{"compound": "BaSrZr2O6", "space_group": "Imm2", "system": "(010) biaxial strain, ε = -1%", "method": "PBEsol", "theoretical smallest direct gap [eV]": 3.652}